First-principles data

According to DD-r2SCANH, CaSrBa$_2$O$_4$ (P2/m, #10) (+5.4% shear strain between [100] and [010]) has a calculated smallest direct gap of 4.811 eV.
At the DFT-r2SCAN level, CaCu4Cd (F-43m) shows an energy of formation of -0.13 eV per atom.
At the DFT-r2SCAN level, AgNi$_2$Ta (P4/mmm, #123) (on the lattice of VNi2Ag) shows a mean distance to the nearest neighbour of 2.598 Å and a mean distance from the Ta site to its 12 nearest neighbours of 2.612 Å.
According to MS-B86bl, Al$_5$TaTi$_2$ (Pmm2, #25) has a density of states within about 0.2 eV of the Fermi level of 0.452 states/eV per atom.
At the DFT-r2SCAN level, CdAgNaGeO$_4$ (I$\bar{4}$, #82) shows a lowest optical phonon at the zone centre (negative if imaginary) of 46.43 cm⁻¹.
At the WC level, the lutetium manganese antimonide LuMn2Sb2 (P-3m1) shows a calculated band gap of 0.00 eV.
At the DFT-PBEsol level, PbZn3S2Te2 (R3m) shows a density of states within about 0.2 eV of the Fermi level of 0.230 states/eV per atom.
At the HSE12 level, Sn$_3$PtS$_7$Se (R3m, #160) shows a calculated band gap of 1.90 eV.